Calculated properties

Crystal  Symmetry  Theory  Remark  ΔE_f [eV per atom]  experiment
Au2HgSn  P-6m2  GGA-PBE  doubtful: it includes the strain energy of another functional's geometry  -0.04  -
Ca2RuO4  Cmce  r²SCAN  -  -2.41  -
Cs2PtBr3F3  Fmm2  PET-MAD-S 1.6 (machine-learned potential)  -  -1.84  -
TaNbW2As8  Cm  GGA-PBEsol  -  -0.34  -
CaMgNH  I41md  GGA-PBE  -  -0.61  -
SbGaSe2Te  R3m  optB88-vdW  -  -0.25  -
Pt6Ge2Si  P-62m  LDA  -  -0.48  -
Na4CoPd  Fmmm  GGA-PBE  -  0.26  -
In2GaN3  P3m1  r2SCAN+D4  -  -0.26  -
PbSi5C6  P3m1  GGA-PBEsol  -  0.16  -
MgTiO3  C2/c  GGA-PBE  -  -2.91  MgTiO3 (geikielite, rhombohedral, R-3): formation enthalpy = -1573 kJ/mol (298 K)
ordered Mg0.6Zn0.4Se  C2/m  GGA-PBEsol  -  -0.90  -
HfNb3C2N2  P-6m2  r²SCAN  -  -1.10  -
Sc4In3N7  R3m  PET-MAD-S 1.6 (machine-learned potential)  -  -1.24  -
TaSiCSn  Pmm2  GGA-PBEsol  doubtful: it includes the strain energy of another functional's geometry  0.53  -
ZrGeO4  I-4m2  LDA  -  -2.84  -
NbW4  R-3m  SCAN  doubtful: it includes the strain energy of another functional's geometry  -0.02  -
A15 Nb3Au  -  TPSS  doubtful: it includes the strain energy of another functional's geometry  -0.10  -
Hf2NbN3  P-3m1  GGA-PBE  doubtful: it includes the strain energy of another functional's geometry  -1.56  -
Sc2GeSiO7  Cm  GGA-PBE  doubtful: it includes the strain energy of another functional's geometry  -2.80  -
SrSc2NbO6  R32  r²SCAN  -  -3.14  -
CuPt-ordered InAs0.5Sb0.5  R3m  r²SCAN  doubtful: it includes the strain energy of another functional's geometry  -0.29  -
In3Cu5O4  C2/m  GGA-PBE  -  -0.41  -
CdSnBr6  R3  PBE+D3(BJ)  -  -0.96  -